Calculated properties

2H-elemental silicon
functional: SCC-DFTB (tight binding)
energy difference ΔE relative to the diamond-type (A4) structure: 9.98 meV/atom